Computed values

r2SCAN gives Co3Mn2Si (#65) a formation enthalpy of -0.33 eV per atom. PBEsol gives Co3NiSn3TiZr2 (#156) a formation enthalpy of -0.56 eV per atom. r2SCAN+U predicts that O7Si2Ti2 (#14) has a formation enthalpy of -3.15 eV per atom. r2SCAN gives IrMg3O5 (#31) a formation enthalpy of -2.22 eV per atom. r2SCAN+U+rVV10 gives Mn3O9Si2 (#8) a formation enthalpy of -2.37 eV per atom. r2SCAN gives Y2ZnGeO6 (C2) a formation enthalpy of -2.84 eV per atom. r2SCAN+rVV10 predicts that In4NaSb3Sn (#215) has a formation enthalpy of -0.20 eV per atom. r2SCAN gives Li5Nb6O18 (#1) a formation enthalpy of -2.71 eV per atom. r2SCAN predicts that BaSe4SnZn (#58) has a formation enthalpy of -1.15 eV per atom. r2SCAN+rVV10 gives BiS4Te (#5) a formation enthalpy of -0.15 eV per atom. r2SCAN+rVV10 predicts that AgAuIn2Te4 (#111) has a formation enthalpy of -0.29 eV per atom. r2SCAN predicts that Y3B (Pnma) has a formation enthalpy of -0.08 eV per atom. r2SCAN predicts that Au2IrO5Pt2 (#6) has a formation enthalpy of -0.53 eV per atom. r2SCAN gives MoNbSn2 (#164) a formation enthalpy of -0.02 eV per atom. r2SCAN+U predicts that As2Ni5O12 (#5) has a formation enthalpy of -1.14 eV per atom. r2SCAN+U+rVV10 predicts that O5Sn2Zn2 (#2) (without spin polarization) has a formation enthalpy of -1.69 eV per atom. r2SCAN+rVV10 predicts that GaInS3 (#169) has a formation enthalpy of -0.80 eV per atom. r2SCAN+rVV10 predicts that Bi5In2Ni3 (#164) has a formation enthalpy of -0.04 eV per atom. r2SCAN+rVV10 gives Mg2(SO4)S (P21/c) a formation enthalpy of -2.01 eV per atom. r2SCAN predicts that Cu3Mn2O2Ti7 (#74) has a formation enthalpy of -0.92 eV per atom. r2SCAN predicts that Co3Ga4 (#166) has a formation enthalpy of -0.16 eV per atom. r2SCAN gives CoGa4TaV4 (#83) a formation enthalpy of -0.22 eV per atom. r2SCAN+U predicts that BiCaFeO4 (#26) has a formation enthalpy of -2.00 eV per atom. r2SCAN+U gives Cd3Cu2O5 (#71) a formation enthalpy of -1.01 eV per atom.